Calculated properties

N vacancy with added OH near the interface of Si3N4 on the polar faces of GaN, 1.4 Å into the GaN from interface 1, the Ga face, (0001), of GaN against Si3N4; HSE06 (remark: one site in one model; a lower state of another sort isn't counted; the passivant doesn't stay bonded at the defect; not checked against measurements); OH removal energy to a free OH radical with E_F at the GaN conduction-band minimum 5.25 eV